| Formula | Symmetry | System | Functional | Remark | Result |
|---|---|---|---|---|---|
| H-terminated Si(001)-(2×1) under −1.5% biaxial strain | - | reaction H* + H* → H2(g) (recombinative desorption) with one atom from each of two neighbouring top atoms that aren't dimerised (SiH-H and SiH-H), slab model with a 2.29 nm² lateral cell | ωB97M-V//r2SCAN+rVV10 | r2SCAN+rVV10 missed its lab check on barriers; a lower path may exist | activation energy 2.97 eV; reverse activation energy from the adsorbed products 2.73 eV |
| gas-phase reaction TiHCl⁻ → TiH⁻ + Cl | - | - | ωB97M-V//ωB97X-D3(BJ) | not checked against measurements; a ground state's spin is unsure | ΔE of dissociation at 0 K 5.15 eV |
| SiOCH model surface of methylated a-SiO2 (2.8 Si-CH3/nm², 1.4 OH/nm²) | - | reaction O-H* + SiMe2(nBu)(NMe2) → O-SiMe2(nBu)* + HNMe2 (SiMe2(nBu)(NMe2) = butyl(dimethylamino)dimethylsilane), lateral cell area 1.45 nm², under 10 Pa of gas | transition-state theory on rev-vdW-DF2//r2SCAN+rVV10 | this method missed its lab check on sticking probabilities; one patch of a glass that a learned potential made; the slab may have a lower form | Arrhenius activation energy of the reaction from the adsorbed state at 250 °C 0.64 eV; decadic logarithm of the rate coefficient in s⁻¹ for reaction out of the adsorbed state at 250 °C 5.2; log10 of the backward rate constant (s⁻¹) at 250 °C 0.1; decadic logarithm of the reaction probability per incident molecule at 250 °C -5.1 |
| amorphous Si3N4 with 4.3 NH2 and 4.3 NH per nm² | - | reaction [C5H9O2]* + MoO2Cl2 → Cl* + [C5H9O2]MoO2Cl at a full inhibitor layer of pivalic acid (bound by tBuCOOH + NH2* → C5H9O2* + NH3; 3.4 per nm²), 1.16 nm² cell, gas at 10 Pa | transition-state theory on HSE06-D3(BJ)//r2SCAN+rVV10 | not checked against measurements; a higher saddle may lie on the way; an unconfirmed saddle; its edge-sharing tetrahedra may be unusually reactive; one patch of a glass that a learned potential made; the by-product is still bonded; the slab has a lower form; with estimated vibrations | log10(r_net / s⁻¹) per site at 250 °C, competing reactions neglected -20.0; log10(r_net / s⁻¹) per site at 400 °C, competing reactions neglected -15.6; log10(r_net / s⁻¹) per site at 550 °C, competing reactions neglected -12.7 |
| zincblende GaAs | F-43m | point defect Va_{Ga}, charge -1, spin 1, about C3v symmetry, nucleus: Ga with 4 As at 2.44 to 2.47 Å, 2.44 Å from the atom with the most spin, mean of 3 alike | HSE06 | probably depends on the cell's size; the isotropic part lacks core polarization | principal value of A(⁶⁹Ga) closest to zero -19.0 MHz; gallium-69 hyperfine parameter along the principal axis of second-strongest coupling -22.4 MHz; ⁶⁹Ga principal hyperfine coupling constant (largest in magnitude) -23.7 MHz |
| monoclinic HfO2 | P21/c | point defect Ru_{Hf}, total spin moment of 3 μB in the +1 charge state and 2 μB in the 0 charge state | HSE06 | the host also self-traps holes; such energies were too low in their lab check | photon energy of vertical emission on hole capture at charge 0, if radiative 1.00 eV; vertical optical ionization energy, hole to the valence band, initial charge state +1 2.62 eV |
| lone Y atom on free-standing defective graphene with a two-atom vacancy | - | - | rev-vdW-DF2 on r2SCAN+rVV10 geometries | not checked against measurements; leaving the opening costs more | ΔE‡ for passage through the sheet, relative to the landing site 2.25 eV |
| reaction Hdmap* → dmap* + H* on Ni/Si-terminated NiSi(111) | - | Hdmap: 1-dimethylamino-2-propanol, dmap: 1-dimethylamino-2-propoxide | harmonic transition-state theory on RPBE//rev-vdW-DF2 | - | log10 of the rate constant of the forward reaction in s⁻¹ at 200 °C 6.4; log10 of the rate constant of the forward reaction in s⁻¹ at 300 °C 7.3; log10 of the rate constant of the forward reaction in s⁻¹ at 400 °C 7.9; 300 °C reverse rate constant per site at unit coverages, log10(k/s⁻¹) -3.1; log10 of the reactive sticking probability at 300 °C -11.3 |
| tricarbonyl(1,3-cyclohexadiene)ruthenium adsorbed on TiN(111), with a full layer of NH in the places of the next N | - | coverage 1.08 per nm², intact | r2SCAN+rVV10 | an idealized termination | deformation energy of the substrate 0.04 eV; ΔE_def of the adsorbate 0.01 eV; interaction energy of the deformed adsorbate and surface -0.69 eV; nonlocal correlation contribution to the adsorption energy (dispersion) -0.50 eV |
| CoCl adsorbed on Si-terminated CoSi2(111) precovered with 8.1 Cl per nm² | - | 1.12 nm² cell | r2SCAN+rVV10//rev-vdW-DF2 | the same calculation in rev-vdW-DF2 missed its lab check on clean surfaces; the layer rearranges into a higher form than its reference, and a lower one may exist | reaction energy of formation from solid cobalt, gaseous HCl and gaseous H2 1.18 eV; coverage-induced change in adsorption energy from the clean surface (positive if weaker) 2.23 eV |
| H-decorated O vacancy near the interface of amorphous HfO2 on amorphous InGaZn4O7 | - | depth in a-HfO2 = 1.8 Å, relative to interface 1 | HSE06 | one site in one model; one charge is only metastable; the passivant doesn't stay bonded at the defect; includes a wider rearrangement of the stack; this method missed its lab check | (+3/+2) charge transition level above the VBM of amorphous InGaZn4O7 5.61 eV; (+3/+1) charge transition level above the VBM of amorphous InGaZn4O7 3.42 eV |
| Sr-doped polar orthorhombic ZrO2 (Pca2₁) with Sr on 3.12% of cation sites and charge-compensating vacancies on 1.56% of O sites | - | (111) layer, -1% biaxial strain, one quasi-random Zr31SrO63 structure, lowest polarization-inversion path found with no constraint on the path, 32 formula units | r2SCAN+rVV10 | - | V/N_cation at the transition state 33.84 Å^3; theoretical band gap (at the transition state) 4.2 eV |